Computed values

Calculations on hcp elemental magnesium (-3.6% biaxial strain in the (11-20) plane, other dimensions held) with GGA-PBEsol yield a mean Fermi velocity of 9.818 10⁵ m/s, an energy relative to the unstrained cell of 17.70 meV/atom and a mean in-plane stress, positive in tension of -3.783 GPa.

With PBE+SOC, we obtain for CsCl-type AlPd (remark: doubtful) a mean Fermi velocity of 9.919 10⁵ m/s.

With SCAN, we obtain for AuCd (space group Pm-3m) (on the lattice of AuZn) (remark: doubtful) a mean Fermi velocity of 16.51 10⁵ m/s.

With PW91, we obtain for Eu2STe (space group P4/mmm) a mean Fermi velocity of 1.322 10⁵ m/s and a largest spin moment on one atom of 6.811 μB.

Calculations on MnIrIn2 (space group Fm-3m) (at 3 GPa) with TPSS yield a mean Fermi velocity of 4.936 10⁵ m/s and a largest spin moment on one atom of 3.663 μB.

With GGA-PBE, we obtain for TaN (tantalum(III) nitride) (space group P63mc) (remark: doubtful) a mean Fermi velocity of 2.778 10⁵ m/s.

Calculations on Ag2CuSn (space group P3m1) with DFT-LDA (remark: doubtful) yield a mean Fermi velocity of 9.675 10⁵ m/s.

Calculations on Au3La (space group Fm-3m) with GGA-PBE yield a mean Fermi velocity of 7.177 10⁵ m/s.